Computed values

1. ordered In0.5Al0.5P (P-4m2, tetragonal), Na on the Al site (NaAl): HSE06 distance from the Na atom to its nearest neighbour, Al (charge +4) 2.65 Å, displacement of the Na atom from the lattice site (charge +4) 2.64 Å, distance from the Na atom to its nearest neighbour, P (charge +2) 2.66 Å, displacement of the Na atom from the lattice site (charge +2) 2.65 Å, distance from the Na atom to its nearest neighbour, P (charge 0) 2.66 Å, displacement of the Na atom from the lattice site (charge 0) 0.27 Å